Calculations on the (112) surface of D022 TaAl3 [I4/mmm] with r2SCAN yield a surface formation energy of 1.80 J/m².